DFT results

ordered Sn0.3125Ge0.375Si0.3125 (No. 156), point defect V_Ge⁰ (site 1 of 6), 64-atom cell, from the pure elements by HSE06 hybrid DFT (remark: doubtful: it includes the strain energy of another functional's geometry) -> E_form 3.60 eV
Y2Au2In (No. 127), point defect Y_i⁰, 30-atom cell, from the pure elements by r2SCAN meta-GGA -> E_form 1.41 eV